Simulation summary

compound	symmetry	system	method	result
Ti$_{2}$S$_{3}$Se	P3m1	using the Mo$_{2}$S$_{3}$Se cell parameters	LAK	average DOS within approximately ±0.2 eV of the Fermi level 0.243 states/eV per atom
SnGe$_{2}$	C2/m	+3% biaxial (001) strain at constant perpendicular cell length	PBE+D3	average DOS within approximately ±0.2 eV of the Fermi level 0.086 states/eV per atom; energy relative to the unstrained structure 16.29 meV/atom; average in-plane normal stress (+ tensile, − compressive) 2.832 GPa
HfMoNbN$_{3}$	Imm2	at p = 16 GPa	PBE	average DOS within approximately ±0.2 eV of the Fermi level 0.379 states/eV per atom
Mo2V2Se3Te5	-	sheet	r2SCAN	average DOS within approximately ±0.2 eV of the Fermi level 0.460 states/eV per atom
SiPt	I-4m2	-	PBE	average DOS within approximately ±0.2 eV of the Fermi level 0.500 states/eV per atom; average electron speed at the Fermi level 7.250 10⁵ m/s
Pd$_{3}$NiGe$_{4}$	Pm	at p = 7.5 GPa	r2SCAN	average DOS within approximately ±0.2 eV of the Fermi level 0.242 states/eV per atom
Sr$_{2}$Ni$_{2}$O$_{5}$	P4/mmm	-	LAK	average DOS within approximately ±0.2 eV of the Fermi level 0.608 states/eV per atom; spin polarization near the Fermi level -86.58 %; maximum atom-resolved spin moment 1.520 μB
WReS4	-	sheet	PBEsol	average DOS within approximately ±0.2 eV of the Fermi level 0.523 states/eV per atom